Calculated properties

TaPt₂ in Cmcm, sheared by +3% between the [001] and [100] axes
functional: PET-MAD-S 1.6 (machine-learned potential)
remark: without LO-TO splitting
top zone-centre optical mode: 178 cm⁻¹

HfMoSe3Te in P3m1, on the lattice of TiMoSe3Te
functional: TM
electronic DOS in a window of about ±0.2 eV centered on the Fermi energy: 0.226 states/eV per atom